Calculated properties

YZn3 in Cmcm, orthorhombic by r²SCAN -> plasma frequency ωp 4.30 eV, Fermi velocity vF (rms) 5.23 ×10⁵ m/s, λ × ρ0 14.6 ×10⁻¹⁶ Ω m², lowest Drude plasma frequency 3.88 eV, maximum plasma frequency 4.53 eV, figure of merit ρλ along the optimal transport axis 13.4 ×10⁻¹⁶ Ω m²
Sr3Cu2Ag4 in C2/m, monoclinic by r²SCAN -> plasma frequency ωp 4.90 eV, Fermi velocity vF (rms) 8.17 ×10⁵ m/s, λ × ρ0 17.3 ×10⁻¹⁶ Ω m², lowest Drude plasma frequency 3.86 eV, maximum plasma frequency 5.37 eV, figure of merit ρλ along the optimal transport axis 14.8 ×10⁻¹⁶ Ω m²